Calculated properties

compound & space group & theory & result \\
\hline
monoclinic Ir$_{2}$Ni$_{4}$Fe & C2/m & DFT (r2SCAN) & average QTAIM charge of Fe 0.72 e; average QTAIM charge of Ni 0.11 e; average QTAIM charge of Ir -0.58 e \\
tetragonal Ga$_{16}$Pt$_{3}$Y$_{4}$ & P4/mmm & DFT (r2SCAN) & average QTAIM charge of Y 1.57 e; average QTAIM charge of Pt -1.38 e; average QTAIM charge of Ga -0.13 e \\
monoclinic PuYRb$_{2}$S$_{4}$ & P2/m & r2SCAN+rVV10 & average QTAIM charge of Rb 0.80 e; average QTAIM charge of Y 2.04 e; average QTAIM charge of Pu 1.83 e; average QTAIM charge of S -1.37 e \\
orthorhombic AgRbCs$_{2}$Cl$_{5}$ & Cmc2$_{1}$ & r2SCAN+rVV10 & average QTAIM charge of Cs 0.86 e; average QTAIM charge of Rb 0.87 e; average QTAIM charge of Ag 0.83 e; average QTAIM charge of Cl -0.68 e \\
orthorhombic PtIrHf & Cmcm & DFT (r2SCAN) & average QTAIM charge of Hf 1.85 e; average QTAIM charge of Ir -1.09 e; average QTAIM charge of Pt -0.76 e \\
monoclinic Ag$_{4}$Mg$_{7}$La$_{3}$ & C2/m & DFT (r2SCAN) & average QTAIM charge of La 1.24 e; average QTAIM charge of Mg 1.02 e; average QTAIM charge of Ag -2.71 e \\
monoclinic TiSrSiO$_{5}$ & C2/c & DFT (r2SCAN) & average QTAIM charge of Sr 1.65 e; average QTAIM charge of Ti 2.39 e; average QTAIM charge of Si 3.31 e; average QTAIM charge of O -1.47 e \\
HfV3O9 & Cc & r2SCAN+U & average QTAIM charge of Hf 2.80 e; average QTAIM charge of V 2.29 e; average QTAIM charge of O -1.07 e \\
trigonal Re$_{2}$CaSr$_{3}$N$_{6}$ & P$\bar{3}$m1 & DFT (r2SCAN) & average QTAIM charge of Sr 1.56 e; average QTAIM charge of Ca 1.54 e; average QTAIM charge of Re 1.34 e; average QTAIM charge of N -1.48 e \\
orthorhombic InMgCsF$_{6}$ & Imma & DFT (r2SCAN) & average QTAIM charge of Cs 0.95 e; average QTAIM charge of Mg 1.80 e; average QTAIM charge of In 2.20 e; average QTAIM charge of F -0.82 e \\
tetragonal Rb$_{7}$O$_{2}$Cl$_{3}$ & I4/mmm & r2SCAN+rVV10 & average QTAIM charge of Rb 0.81 e; average QTAIM charge of O -1.51 e; average QTAIM charge of Cl -0.87 e \\
monoclinic HoSm$_{2}$K$_{3}$O$_{6}$ & C2/m & DFT (r2SCAN) & average QTAIM charge of K 0.81 e; average QTAIM charge of Sm 2.10 e; average QTAIM charge of Ho 2.12 e; average QTAIM charge of O -1.46 e \\
tetragonal Zn$_{3}$IrSc$_{4}$ & P4/mmm & DFT (r2SCAN) & average QTAIM charge of Sc 1.51 e; average QTAIM charge of Ir -2.47 e; average QTAIM charge of Zn -1.19 e \\
Ba4Cu & I4/m & DFT (r2SCAN) & average QTAIM charge of Ba 0.41 e; average QTAIM charge of Cu -1.66 e \\
InHf4Te8 & R-3m & r2SCAN+rVV10 & average QTAIM charge of In 0.66 e; average QTAIM charge of Hf 1.77 e; average QTAIM charge of Te -0.97 e \\
orthorhombic Co$_{2}$Y$_{7}$Se$_{2}$ & Imm2 & DFT (r2SCAN) & average QTAIM charge of Y 1.21 e; average QTAIM charge of Co -2.62 e; average QTAIM charge of Se -1.63 e \\
C12H28Cd3N30O2 & C2 & r2SCAN+rVV10 & average QTAIM charge of Cd 1.31 e; average QTAIM charge of C 1.55 e; average QTAIM charge of O -1.24 e; average QTAIM charge of N -1.11 e; average QTAIM charge of H 0.47 e \\
hexagonal Co$_{3}$FeMo$_{2}$ & P6$_{3}$/mmc & DFT (r2SCAN) & average QTAIM charge of Mo 0.43 e; average QTAIM charge of Fe 0.03 e; average QTAIM charge of Co -0.30 e \\
YMgAgGa & F-43m & DFT (r2SCAN) & average QTAIM charge of Y 1.54 e; average QTAIM charge of Mg 1.52 e; average QTAIM charge of Ag -1.46 e; average QTAIM charge of Ga -1.60 e \\
cubic Cs$_{3}$TeF & Pm$\bar{3}$m & r2SCAN+rVV10 & average QTAIM charge of Cs 0.79 e; average QTAIM charge of Te -1.47 e; average QTAIM charge of F -0.89 e \\
monoclinic SnBi$_{4}$S$_{7}$ & Cm & r2SCAN+rVV10 & average QTAIM charge of Bi 1.36 e; average QTAIM charge of Sn 1.15 e; average QTAIM charge of S -0.94 e \\
tetragonal PtIr$_{3}$Y$_{2}$Ge$_{4}$ & P$\bar{4}$m2 & DFT (r2SCAN) & average QTAIM charge of Y 1.82 e; average QTAIM charge of Ir -1.30 e; average QTAIM charge of Pt -0.89 e; average QTAIM charge of Ge 0.29 e \\
monoclinic K$_{5}$IO$_{6}$ & C2/m & DFT (r2SCAN) & average QTAIM charge of K 0.83 e; average QTAIM charge of I 3.52 e; average QTAIM charge of O -1.28 e \\
monoclinic Cu$_{2}$PdY$_{2}$ & C2/m & DFT (r2SCAN) & average QTAIM charge of Y 1.62 e; average QTAIM charge of Pd -1.33 e; average QTAIM charge of Cu -0.95 e \\
Li5PuO5 & C2/m & r2SCAN+U & average QTAIM charge of Li 0.90 e; average QTAIM charge of Pu 2.52 e; average QTAIM charge of O -1.40 e \\
tetragonal Zr$_{2}$MgYN & P4/mmm & DFT (r2SCAN) & average QTAIM charge of Y 1.27 e; average QTAIM charge of Mg 1.12 e; average QTAIM charge of Zr -0.13 e; average QTAIM charge of N -2.14 e \\
PtZn4 & I4/m & DFT (r2SCAN) & average QTAIM charge of Pt -1.12 e; average QTAIM charge of Zn 0.28 e \\
orthorhombic UAgYS$_{4}$ & Imma & r2SCAN+rVV10 & average QTAIM charge of Ag 0.51 e; average QTAIM charge of Y 2.01 e; average QTAIM charge of U 2.12 e; average QTAIM charge of S -1.16 e \\
monoclinic PaIn$_{3}$Pb$_{2}$Te$_{6}$ & C2/m & r2SCAN+rVV10 & average QTAIM charge of Pb 0.75 e; average QTAIM charge of In 0.55 e; average QTAIM charge of Pa 1.83 e; average QTAIM charge of Te -0.83 e \\
monoclinic Ga$_{4}$Ni$_{2}$Ca$_{3}$ & C2/m & DFT (r2SCAN) & average QTAIM charge of Ca 1.35 e; average QTAIM charge of Ni -0.82 e; average QTAIM charge of Ga -0.60 e \\
TiIr2 & Cmmm & DFT (r2SCAN) & average QTAIM charge of Ti 1.58 e; average QTAIM charge of Ir -0.79 e \\
ScTi2In4 & I4/mmm & DFT (r2SCAN) & average QTAIM charge of Sc 1.45 e; average QTAIM charge of Ti 0.98 e; average QTAIM charge of In -0.85 e \\